{"formula": "Al3 Ni2", "sg": "P-3m1, No. 164", "case": "interstitial oxygen (O_i) diffusion, along the fastest diffusion direction, in the (001) plane", "xc": "PBEsol + harmonic transition-state theory on rescaled r2SCAN geometries and vibrations", "remark": "not checked against measurements; a lower path may have been missed; reaching this path from the most stable site may cost more", "base-10 logarithm of the diffusivity D (m²/s) at 100 °C": -18.9, "base-10 logarithm of the diffusivity D (m²/s) at 400 °C": -13.8, "base-10 logarithm of the diffusivity D (m²/s) at 800 °C": -11.5, "apparent activation energy of the diffusion coefficient at 400 °C [eV]": 0.84, "log10 D_0 (D_0 in m²/s, T = 400 °C)": -7.5}
{"formula": "As2 Co1 Zr6", "sg": "P-62m, No. 189", "case": "at the r2SCAN equilibrium geometry", "xc": "DFT (PBEsol)", "ballistic-limit conductance per cross-sectional area, current crossing the (0001) plane [×10¹⁵ S/m²]": 0.783, "ballistic-limit conductance per cross-sectional area, current crossing the (10-10) plane [×10¹⁵ S/m²]": 0.313, "ballistic-limit conductance per cross-sectional area, current crossing the (11-20) plane [×10¹⁵ S/m²]": 0.316, "ballistic-limit conductance per cross-sectional area, current crossing the (10-11) plane [×10¹⁵ S/m²]": 0.702}
{"formula": "first intermediate in the aqueous oxidation of the Si-Ge bond of SiH(OH)2-GeH3 (a cluster model of SiGe) by H2O2", "case": "3 further explicit waters, etchant at 1 mol/L, multistep oxidation; at this point: adduct", "xc": "B3LYP-D4/C-PCM", "d(Si–Ge) for the bond to the leaving group [Å]": 2.422}
{"formula": "otherwise clean GaN(11-20) surface", "case": "reaction H* + H* → H2(g) (recombinative desorption) at two bonded surface atoms (Ga-H and N-H), surface supercell of 1.14 nm²", "xc": "transition-state theory on ωB97M-V//r2SCAN+rVV10", "remark": "r2SCAN+rVV10 missed its lab check on barriers", "lg(k/s⁻¹) at 700 °C": 1.8, "lg(k/s⁻¹) at 900 °C": 3.8, "lg(k/s⁻¹) at 1100 °C": 5.1}
{"formula": "W(110) (clean surface)", "case": "reaction Hf(NMe2)4 → C8H23HfN4* + H* (by C-H scission; Hf(NMe2)4 = tetrakis(dimethylamido)hafnium) at a full inhibitor layer of 1-hexyne (bound by BuCCH → C6H9* + ½ H2; 5.4 per nm²), less one molecule per cell,, surface cell area 1.48 nm², p = 10 Pa", "xc": "transition-state theory on r2SCAN+rVV10", "remark": "not checked against measurements; a product has no bond to the surface, and might desorb; with estimated vibrations", "log10 of the back-reaction rate constant in s⁻¹ at 250 °C": 4.3}
{"formula": "c-Si", "case": "substitutional tellurium impurity, charge +1, spin 1/2, about Td symmetry, nucleus: Si with 4 Si at 2.35 to 2.36 Å, 3.64 Å from the atom with the most spin, mean of 12 alike", "xc": "DD-PBE0 on HSE06 geometries", "remark": "probably depends on the cell's size; sensitive to the k-mesh", "net unpaired spin inside the atomic Voronoi polyhedron [electrons]": 0.008}
{"formula": "gas-phase dissociative ionization e⁻ + CNMe → CH2NC + H⁺ + 2 e⁻", "case": "parent molecule: methyl isocyanide", "xc": "B2GP-PLYP-D3(BJ)//ωB97X-D3(BJ)", "remark": "this method's mean absolute error is over its lab check's limit", "thermochemical onset at 0 K [eV]": 17.56}
{"formula": "SiO2 (amorphous, ordinary density, from bond switching)", "case": "one He atom, most favorable site in one cell, center to nearest glass atom 3.05 Å before insertion, shortest contact after insertion 3.06 Å for He–O, no thermal motion", "xc": "r2SCAN+rVV10", "remark": "the glass is a bond-switching model", "Bader atomic charge Q(He) [e]": -0.01, "maximum displacement magnitude among the glass matrix atoms [Å]": 0.02, "distortion energy of the glass matrix [eV]": 0.00}
{"formula": "Ni", "sg": "Fm-3m, No. 225", "case": "silver impurity atom on the (111) facet, top-layer Ag_Ni substitution at the foot of the A step, unreconstructed (557) vicinal with 12.0 Å wide terraces, 1 Ag per 7.3 Å of step", "xc": "RPBE on rescaled PBEsol geometries", "magnetic moment on the Ag atom [μ_B]": 0.0}
{"formula": "cluster of 2 cobalt atoms on an octahedrally coordinated (1T) HfS2 monolayer", "case": "lowest-lying isomer found, unreacted with the support", "xc": "r2SCAN+rVV10", "remark": "this method missed its lab check; rests on an intact structure that is metastable against reacting with the surface; the reference is hcp Co, though this method puts fcc lower", "E_form per atom (vs. bulk metal) [eV]": 1.57}
{"formula": "TiO2:Bi (rutile, 2 Bi_Ti + 1 V_O in 12 f.u.)", "case": "energetically most favorable arrangement found, stress-free (P1), referred to the ideal rutile cell with a ≤ b", "xc": "DFT-LDA", "remark": "not checked against measurements; the rutile cell is partly reconstructed; the rutile cell can't hold a distortion that may lower it; functionals disagree on whether it's polar; the cell is polar, so this may be a frozen ferroelectric's response; undoped rutile TiO2 comes out much too soft; includes local shifts around the defects", "ionic contribution to the polarization based on formal charges [μC cm⁻²]": 19.5}
{"formula": "amorphous gallium-zinc oxide (2:1 Ga:Zn)", "case": "O atom (neighbours Ga at 1.80 Å (which has 3 O), Ga at 1.87 Å (4 O), Ga at 2.05 Å (5 O); 5.49 Å from the defect) at an O vacancy holding one H (charge 0; as H on metal; the missing O was bonded to 2 Ga and 1 Zn; nearest metals Zn at 1.6 Å, Ga at 1.9 Å, Ga at 2.2 Å, Zn at 3.3 Å and Zn at 3.6 Å)", "xc": "HSE06 on r2SCAN geometries", "remark": "not checked against measurements; a learned potential made the glass; this form is never the stable one in HSE06", "¹⁷O Fermi contact term [MHz]": -36.5, "principal value of A(¹⁷O) with the smallest magnitude [MHz]": -24.4, "¹⁷O hyperfine coupling A_yy (intermediate-magnitude principal value) [MHz]": -24.8, "¹⁷O hyperfine coupling A_zz (largest-magnitude principal value) [MHz]": -60.4}
{"formula": "F⁻-induced Ge–Si bond scission in the SiGe model cluster Ge(OH)3-SiH3 in water", "case": "3 extra explicit H2O, [etchant] = 1 M, associative pathway", "xc": "B3LYP-D4/C-PCM", "remark": "this method missed its lab check; ωB97M-V's barriers for Ge and SiGe are far above those from measured etch rates", "free energy difference at 25 °C between the two points that fix the ωB97M-V barrier (upper minus lower) [kJ mol⁻¹]": 166.4}
{"formula": "H2O2 + W(O)2(OH)(OW(O)2(OH)) → W(O)2(OH)2 + W(O)2(OH)(OOH) (in water)", "case": "un-ionized molecules at 1 M in pure water, without explicit solvation", "xc": "PBE0-D3(BJ)/SMD//B3LYP-D4", "remark": "checked against only a few measurements", "Gibbs free energy of reaction at 25 °C [kJ mol⁻¹]": 21.1}
{"formula": "bare amorphous InGaZnO4", "case": "N atom (bonded to 2 C and Hf, and to In of the surface) of intact adsorbed Hf(NMe2)4, coverage 0.86 per nm²", "xc": "r2SCAN ΔSCF on r2SCAN+rVV10 geometries", "remark": "its lab check passed, but had no case like this; one small patch, and a learned potential made the glass; partly dissociated, with a bond stretched by over 18%", "binding energy E_b of the nitrogen 1s level with respect to the vacuum level of the surface without adsorbates (calibrated to one measured line) [eV]": 403.89}
{"formula": "otherwise hydrogen-covered Si0.75Ge0.25(001)-(2×1) surface, epitaxially strained to the Si lattice parameter (−1.0%)", "case": "reaction SiHCl3(g) → SiHCl2* + Cl* (dissociative adsorption) at the two atoms of one dimer (bare Si and bare Si), surface supercell of 2.36 nm²", "xc": "ωB97M-V//r2SCAN+rVV10", "remark": "r2SCAN+rVV10 missed its lab check on barriers; one random arrangement of the alloy", "activation barrier from the adsorbed state [eV]": 0.21, "transition state energy with respect to the isolated reactants [eV]": -0.25, "ΔE‡_rev [eV]": 2.30, "overall activation energy, largest rise from any state to a later one [eV]": 0.21}